Simulation summary

Be1 P2 Rb4 (R-3m, no. 166) was studied in r²SCAN+rVV10, where its calculated band gap equals 1.29 eV.
Within r2SCAN meta-GGA, O2 Sc1 Tl1 (R-3m, no. 166) is found to have a net magnetization of 0.00 μB/atom.
Within HSE06 hybrid DFT, F4 Mn1 Ni1 (Cmmm, no. 65) is found to have a largest atomic magnetic moment of 4.27 Bohr magnetons and a volume magnetization μ0M of 0.48 T.
Within r2SCAN meta-GGA, F5 Li2 Pd1 (P-1, no. 2) is found to have a heat of formation of -2.32 eV/atom.
manganosite (MnO) was studied in r²SCAN+rVV10, where its largest atomic magnetic moment equals 4.16 Bohr magnetons, its volume magnetization μ0M equals 0.00 T and its energy change from FM to the most stable non-FM ordering equals -123 meV per magnetic atom. Measurements on it find an ordered moment of 4.79 μB (for Mn).
RbOH·2H2O (Pmc21) was studied in r²SCAN+rVV10, where its net magnetization equals 0.00 μB/atom.
Within r2SCAN meta-GGA, Cd1 Eu1 Si1 (P-6m2, no. 187) is found to have a heat of formation of -0.41 eV/atom.
Within r²SCAN+rVV10, Cl6 K2 Tc1 (P2₁/c, no. 14) is found to have a heat of formation of -1.71 eV/atom.
Within DFT (PBE), Hf1 V2 (P6/mmm, no. 191) is found to have a D_calc of 9.20 g/cm^3, a formation energy with respect to competing phases of 276 meV per atom, a cohesive energy of the solid of 5.45 eV/atom and a total density of states (TDOS) at EF of 1.21 per eV per atom. Experiment gives Hf1 V2 (Laves C15, Fd-3m) a density of 9.3 g/cm³.
Cr1 V1 (Cmmm, no. 65) was studied in r2SCAN meta-GGA, where its incompressibility equals 108 GPa.
Ba1 F6 Si1 (R-3m, no. 166) was studied in DFT (PBE), where its net magnetization equals 0.00 μB/atom.
Within r²SCAN+rVV10, He2 Ni1 O2 (R-3m, no. 166) is found to have a heat of formation of -0.53 eV/atom.
Within a learned potential, at 300 K with vibrations, on a structure that the potential relaxed and DFT didn't, Hf3 Os5 Sc4 (P4/mmm, no. 123) is found to have a vibrationally corrected equilibrium volume at 300 K (machine learning interatomic potential) of 18.39 Å³ per atom.
Within r2SCAN meta-GGA, CmAu₂Ge₂ (P2₁/m, no. 11) is found to have a largest atomic magnetic moment of 6.92 Bohr magnetons, a volume magnetization μ0M of 0.00 T, an unsigned degree of spin polarisation at EF of 0.0 % and an energy change from FM to the most stable non-FM ordering of -7 meV per magnetic atom.
Zn2V2O7 (P-31m) was studied in r²SCAN+rVV10, where its D_calc equals 3.72 g/cm^3 and its cohesive energy of the solid equals 5.26 eV/atom.
Within DFT (PBE), Li2PtO3 (C2/m) is found to have a heat of formation of -1.34 eV/atom.